With HSE06 hybrid DFT, we obtain for Sr2PdAg (R3m) a lowest zone-center optical phonon frequency (negative if imaginary) of 60.99 cm-1.

Calculations on rhombohedral BaIrF<sub>6</sub> (R-3m, rhombohedral) (-0.75% isotropic strain within the (11-20) plane) with GGA-PBEsol (remark: without LO-TO splitting) yield a highest phonon wavenumber at q = 0 (without LO–TO splitting) of 615 cm-1.